First-principles data

1. (2×1)-reconstructed Si(100) carrying one Cl on every dimer atom, etch step (*Ge)(*Si)SiCl2 + Cl2(g) → (*Si)SiCl3 + *GeCl (Cl2 breaking the Si-Ge back bond; once the site has reacted with 1 Cl2; Ge in place of one of the site's Si neighbours), 1.18 nm^2 surface supercell: ωB97M-V//r2SCAN+rVV10 (remark: not checked against measurements; includes the strain of a crowded layer) adsorption energy E_ads prior to reaction, with negative values for exothermic adsorption -0.24 eV, reaction energy with the separated reactants as the zero of energy -2.62 eV
2. α-cristobalite SiO2(101) with 4.9 single Si-OH groups per nm², etch step (*O)3SiF + HF(g) → (*O)2SiF2 + *OH (HF breaking the Si-O back bond), 1.63 nm^2 surface supercell: ωB97M-V//r2SCAN+rVV10 (remark: not checked against measurements) adsorption energy E_ads prior to reaction, with negative values for exothermic adsorption -0.61 eV, reaction energy with the separated reactants as the zero of energy 0.12 eV, best-site reaction energy, ΔE_r, with the separated reactants as the zero of energy -0.41 eV